Simulation summary

| compound | space group | case | method | remark | lattice thermal conductivity reduction at 300 K [%] | 1/κ_defective − 1/κ_pristine at 300 K [m K/kW] |
|---|---|---|---|---|---|---|
| 4H-silicon carbide | P63mc | As interstitial, 4H polytype, +5 charge state, defect concentration 1×10²⁰ cm⁻³, free-carrier scattering neglected, directionally averaged | HSE06 (partly with r2SCAN force constants) + T-matrix and Boltzmann transport | the same calculation in r2SCAN missed its lab check on dopants that give free carriers; the defect's scattering is probably a little low; from a small supercell, whose images affect the defect strongly | 63 | 3.6 |